At the GAM level, hexagonal CsZnAs (space group #194) shows an elastic constant C44 of 10.54 GPa, a Poisson's ratio (Hill average) of 0.212, a longitudinal speed of sound in a polycrystal of 3.157 km/s, a transverse speed of sound in a polycrystal of 1.909 km/s and an elastic Debye temperature of 193.8 K.

According to PET-MAD-S 1.6 (machine-learned potential), AgCuZnGeTe4 (space group I-4) has an elastic constant C44 of 27.14 GPa, a Poisson's ratio (Hill average) of 0.327, a longitudinal speed of sound in a polycrystal of 3.521 km/s, a transverse speed of sound in a polycrystal of 1.784 km/s and an elastic Debye temperature of 193.9 K.

Experiment gives MgGeO3 (R-3) a longitudinal speed of sound of 7.97 km/s (ilmenite structure, polycrystal) and a transverse speed of sound of 4.21 km/s (ilmenite structure, polycrystal). According to PET-OMAD-S (machine-learned potential), ilmenite-type MgGeO3 (space group R-3) has an elastic constant C44 of 81.64 GPa, a highest zone-centre vibration of the computed cell of 682.0 cm⁻¹, a Poisson's ratio (Hill average) of 0.269, a longitudinal speed of sound in a polycrystal of 7.817 km/s, a transverse speed of sound in a polycrystal of 4.396 km/s and an elastic Debye temperature of 680.7 K.

At the SevenNet-0 (machine-learned potential) level, Ni2Zn2Ge (space group P-3m1) shows an elastic constant C44 of 32.48 GPa, a Poisson's ratio (Hill average) of 0.371, a longitudinal speed of sound in a polycrystal of 4.765 km/s, a transverse speed of sound in a polycrystal of 2.157 km/s and an elastic Debye temperature of 301.3 K.